The (110) surface of Y2CuGe3 [Fmmm] was studied in r2SCAN+rVV10, where its γ_surf equals 1.14 J/m^2. Within r²SCAN, the (110) surface of MnFeSi2 [P21] is found to have a γ_surf of 1.84 J/m^2.